Computed values

Ti-Ag-Au compound Ti4Ag5Au (Amm2) / r2SCAN meta-GGA / average distance from Ag to its 10 nearest neighbors 2.854 Å
Ti4Ag3Au3 (Cmmm) / r2SCAN meta-GGA / average distance from Ag to its 10 nearest neighbors 2.846 Å
Ba-Ag-Sn compound Ba2AgSn2 (C2/m) / DFT (PBEsol) / average distance from Ag to its 10 nearest neighbors 3.348 Å